Computed values

1. tetragonal RuPt8 (#139), (110) facet, 17.6 Å thin film: r2SCAN vacuum work function 5.66 eV
2. hexagonal Ni3GaTe2 (#194), 2D form, 1L: rVV10 vacuum work function 4.39 eV
3. trigonal NbV5 (#164), (10-10) facet, 3.7 Å thin film: AM05 vacuum work function 3.53 eV
4. Nb5Ga3, thin (101)-oriented layer, thickness t ≈ 11 Å: HSE06 vacuum work function 4.05 eV
5. tetragonal PdNiP (#129), (100) facet, 14.3 Å thin film: mBEEF vacuum work function 5.24 eV
6. SiBiTe3, neutral Si-on-Bi antisite (Si_Bi) in a sheet, cell size N_atoms = 30: r2SCAN vacuum work function 4.99 eV
7. tetragonal Fe4Al3Si (#123), (110) facet, 7.9 Å thin film: r2SCAN vacuum work function 4.63 eV
8. cubic Zr2Ir6B (#225), (111) facet, 4.6 Å thin film: r2SCAN+SOC vacuum work function 4.92 eV
9. Ru3RhAl4 (I4/mmm), (100) surface, 6.3 Å film: HISS vacuum work function 4.85 eV
10. Ti2In2N (R-3m), (11-20) surface, 6.2 Å film: r2SCAN vacuum work function 3.67 eV
11. monoclinic Sc6As2S (#12), (110) facet, 14.1 Å thin film: r2SCAN vacuum work function 3.42 eV
12. hexagonal Co4PdNi (#187), (11-20) facet, 6.3 Å thin film: r2SCAN vacuum work function 4.51 eV